Computed values

tetragonal Ga2SbAs (No. 115), neutral vacancy on the Sb sublattice (V_{Sb}), pure-element reservoirs, 32-atom supercell | PBE+D3 (remark: doubtful: it includes the strain energy of another functional's geometry) | defect formation energy: 2.28 eV